Computed values

Within PBEsol+U, BaPb2Ti3O9 [P3m1] (remark: doubtful: it includes the strain energy of another functional's geometry) is found to have a mixing energy relative to BaTiO3 and PbTiO3 in the R3m structure of -0.738 meV per atom. A two-dimensional (2D) nanosheet of BAs [P-6m2, hexagonal] (1-layer) was studied in vdW-DF2, where its calculated band gap equals 0.99 eV. Experimentally, bulk BAs (zincblende, F-43m) has a band gap of 1.82 eV.